When Ag2SnP2 in P-3m1, trigonal is calculated with LAK, the electronic density of states near the Fermi level (within about 0.2 eV) is 0.351 states/eV per atom.
As measured, unstrained Ag1.5Cu0.5Se (alloy, fcc, Fm-3m) has a density of 7.9 g/cm³ (573 K, X-ray diffraction). When Ag3CuSe2 in R32, rhombohedral (-1% biaxial strain in the (11-20) plane) is calculated with DFT-r2SCAN, the c lattice constant is 8.260 Å, the volumetric mass density is 7.153 g/cm³, the nearest-neighbor distance averaged over all atoms is 2.508 Å, the minimum first-shell distance around Se is 2.291 Å, the d_max from Se to its first coordination shell is 2.291 Å and the perpendicular strain ε⊥ along the (11-20) normal is 1.405 %.
When NaSr3Ta2O9 in P-3m1 is calculated with DFT-HSE06, the enthalpy of formation is -2.71 eV atom⁻¹.
We ran DFT-r2SCAN on LaAg3AuSi2 in Amm2, orthorhombic (remark: doubtful: the k-mesh, or the interpolation on it, may be too coarse) and found that its electronic density of states near the Fermi level (within about 0.2 eV) is 0.307 states/eV per atom.
When Cs2Cu2HfSe4 in C2 is calculated with DFT-HSE06, the enthalpy of formation is -1.03 eV atom⁻¹.
We ran DFT-PBEsol on Cd2Zn3Se3Te2 in R3m, rhombohedral (at 1.5 GPa) and found that its calculated energy band gap is 0.00 eV.
We ran TM on VCrFe in P4/nmm, tetragonal (remark: doubtful) and found that its electronic density of states near the Fermi level (within about 0.2 eV) is 0.590 states/eV per atom, its spin polarization near the Fermi level is -0.40 % and its max. atomic spin moment ms is 1.937 Bohr magnetons.
We ran PET-MAD-S 1.6 (machine-learned potential) on Hf6InBi in Pm-3 and found that its volume is 22.0 A^3/atom.
When Mg12Zn2In3Ga in P-6 (+3% biaxial strain in the (10-10) plane) is calculated with LAK, the electronic density of states near the Fermi level (within about 0.4 eV) is 0.365 states/eV per atom.
We ran DFT-r2SCAN on TiNbNi2Zn2 in P-3m1, trigonal (+0.75% biaxial strain in the (0001) plane) and found that its electronic density of states near the Fermi level (within about 0.2 eV) is 0.465 states/eV per atom, its E_strain is 1.451 meV atom⁻¹ and its mean in-plane stress (negative in compression) is 2.662 GPa.
We ran DFT (LDA) on Au5Mn2Sb in I4/mmm, tetragonal (remark: doubtful: it includes the strain energy of another functional's geometry) and found that its enthalpy of formation is 0.18 eV atom⁻¹.
When RbVBr3 (P63/mmc) is measured, the ordered moment is 1.53 μB (for V, neutron diffraction). We ran DFT-PBEsol on RbVBr3 in P63/mmc, hexagonal and found that its max. atomic spin moment ms is 2.584 Bohr magnetons.
When Y2TiMoCSi2 in Cm (Cm order with 33% unlike pairs) is calculated with DFT-r2SCAN, the electronic density of states near the Fermi level (within about 0.4 eV) is 0.452 states/eV per atom, the spin polarization near the Fermi level is -3.55 %, the max. atomic spin moment ms is 0.632 Bohr magnetons and the E_rel (reference: Cm ordering, 100% unlike pairs) is 0.399 meV atom⁻¹.
We ran DFT-r2SCAN on In4AlP2Sb3 in Imm2, orthorhombic and found that its enthalpy of formation is -0.27 eV atom⁻¹.
When Mo4Au3O12 in Im-3, cubic (-1% biaxial strain in the (001) plane) is calculated with DFT-r2SCAN, the electronic density of states near the Fermi level (within about 0.4 eV) is 0.289 states/eV per atom, the E_strain is 3.680 meV atom⁻¹ and the mean in-plane stress (negative in compression) is -4.730 GPa.
When Cr2ZnC in R-3m is calculated with PBEsol+DMFT, the largest persistent d-electron local moment in the paramagnet is 0.432 Bohr magnetons, the maximum instantaneous local moment of a d shell is 1.976 Bohr magnetons and the ratio of the quasiparticle effective mass to the band mass is 1.410.